formula & space group & system & experiment & functional & remark & result \\
\hline
MgGeO2 & No. 107 & - & - & HSE06+D3(BJ) & - & calculated band gap 2.58 eV \\
AsCl3 & No. 148 & pressure: 6 GPa & - & r2SCAN+D3(BJ) & - & min. optical phonon freq. at Γ (imag. as negative) 87.01 1/cm \\
Ag3BiO4 & No. 1 & - & - & r²SCAN & - & electronic DOS in a window of about ±0.4 eV centered on the Fermi energy 0.454 states/eV per atom \\
Ti2SiMoC4 & No. 156 & - & - & rMS-RPBEl & - & electronic DOS in a window of about ±0.4 eV centered on the Fermi energy 0.374 states/eV per atom \\
NbWCo3 & No. 9 & - & - & PBEsol & - & calculated band gap 0.00 eV \\
YCu3B2 & No. 191 & - & - & r²SCAN & - & elastic stiffness constant C33 200.6 GPa; elastic stiffness constant C44 104.7 GPa; Poisson's ratio (Voigt–Reuss–Hill average) 0.290; longitudinal wave speed c_L in a polycrystal 6.130 km s⁻¹; v_t (polycrystal) 3.335 km s⁻¹; Debye characteristic temperature from elastic data 484.6 K \\
MgAg2SnTe4 & No. 5 & - & - & HSE06 & - & cell parameter a 9.198 Å; lattice parameter b 12.75 Å; c-axis lattice parameter 6.504 Å; volumetric mass density 5.351 g/cm^3; average distance from each atom to its closest neighbor 2.786 Å \\
L12 Fe3Pt & Pm-3m & - & ordered moment = 2.7 μB (Cu3Au type, for Fe, 4.2 K, atomically ordered) & WC & - & electronic DOS in a window of about ±0.2 eV centered on the Fermi energy 1.157 states/eV per atom; mean magnitude of the group velocity on the Fermi surface 2.902 10⁵ m/s; spin polarization near the Fermi level -39.54 %; maximum site-projected spin moment 2.631 Bohr magnetons \\
YbScRh2Te2 & No. 115 & - & - & PET-OMat-S (machine-learned potential) & - & Hill-averaged shear modulus G_H 51.69 GPa; Young's modulus (Voigt–Reuss–Hill average) 133.4 GPa; elastic stiffness constant C11 176.3 GPa; elastic stiffness constant C12 67.19 GPa; elastic stiffness constant C13 74.71 GPa; elastic stiffness constant C33 168.4 GPa \\
Nb3WSi2C6 & No. 156 & - & - & r2SCAN+rVV10 & doubtful: it includes the strain energy of another functional's geometry & E_form 0.10 eV per atom \\
ZrSnSe2S2 & P-4 & at 3 GPa & - & r²SCAN & - & mean atomic volume 26.9 Å³ per atom \\
VRh & No. 123 & -1% [100] uniaxial strain & - & PBEsol+DMFT & - & maximum PM-phase persistent d-shell moment 0.369 Bohr magnetons; largest equal-time local magnetic moment of any d shell 1.915 Bohr magnetons; quasiparticle mass enhancement 1/Z 1.359 \\
Rb2Sn2SbBi & P3m1 & - & - & PBEsol & doubtful & average high-frequency dielectric constant 14.56; isotropically averaged refractive index n(λ → ∞) 3.816 \\
TaWS5 & No. 15 & - & - & PBEsol & - & mean atomic volume 21.0 Å³ per atom \\
La2PdPtGe2N2 & No. 115 & -1.6% [110] uniaxial strain & - & PET-OMat-S (machine-learned potential) & - & strain energy per atom 1.823 meV per atom; applied uniaxial stress (σ > 0 for tension) -2.192 GPa \\
Fe2Co2Al3Si & No. 123 & ordered, space group P4/mmm, 8% unlike pairs & - & N12 & doubtful: the run may have ended in a false, metastable or unconverged electronic or spin state & magnetic moment 0.02 μ_B/atom \\
KrF2 & No. 225 & pressure: 4 GPa & - & HSE06+D3(BJ) & - & mean atomic volume 15.9 Å³ per atom \\
C10H12Br2CuN4O2 & No. 2 & pressure: 2 GPa & - & r2SCAN+D3(BJ) & - & min. optical phonon freq. at Γ (imag. as negative) 46.41 1/cm \\
LaSc2Si4 & No. 71 & under biaxial strain of -1% in the (001) plane & - & r²SCAN & - & longest Sc–neighbour distance in the first coordination sphere 2.863 Å; strain component in the direction normal to (001) 0.432 % \\
C4H2N2Se4 & No. 14 & pressure: 4.5 GPa & - & LDA & - & calculated band gap 0.00 eV \\
Fe5Pt4Ni4 & No. 87 & pressure: 4 GPa & - & r²SCAN & - & electronic DOS in a window of about ±0.4 eV centered on the Fermi energy 0.764 states/eV per atom; spin polarization near the Fermi level -63.05 %; maximum site-projected spin moment 3.092 Bohr magnetons \\
Ru6Pt6CuNi3 & No. 42 & - & - & SevenNet-l3i5 (machine-learned potential) & - & Hill-averaged shear modulus G_H 61.90 GPa; Young's modulus (Voigt–Reuss–Hill average) 171.8 GPa; Poisson's ratio (Voigt–Reuss–Hill average) 0.388; longitudinal wave speed c_L in a polycrystal 4.735 km s⁻¹; v_t (polycrystal) 2.027 km s⁻¹; Debye characteristic temperature from elastic data 283.7 K \\
Ni2CoCuIn2 & No. 156 & under biaxial strain of -1.5% in the (0001) plane & - & SevenNet-l3i5 (machine-learned potential) & - & strain energy per atom 5.065 meV per atom; average in-plane normal stress (+ tensile, − compressive) -3.881 GPa \\
Li2CaMgBr6 & No. 146 & - & - & SevenNet-l3i5 (machine-learned potential) & - & Hill-averaged shear modulus G_H 11.21 GPa; Young's modulus (Voigt–Reuss–Hill average) 29.20 GPa; elastic stiffness constant C11 39.00 GPa; elastic stiffness constant C12 17.21 GPa; elastic stiffness constant C13 16.63 GPa; elastic stiffness constant C33 43.40 GPa \\